DFT results

cubic Mg2GeS4 (space group #227) by DFT (r2SCAN) => mean atomic volume 19 A^3/atom
orthorhombic Sr2Co3Ag4 (space group #69) by DFT (r2SCAN) (remark: not the ground state) => density of electronic states g(E) within roughly 0.2 eV on either side of the Fermi level 0.427 states/eV per atom, near-EF spin polarization -28.73 %, highest spin magnetic moment among all atomic sites 1.749 μ_B
FeRu5Si4 (space group P4/mmm) by PET-OMat-S (machine-learned potential) (remark: not the ground state) => mean atomic volume 13 A^3/atom
rhombohedral COS (space group #160), at 8 GPa by optPBE-vdW => calculated energy band gap 3.8 eV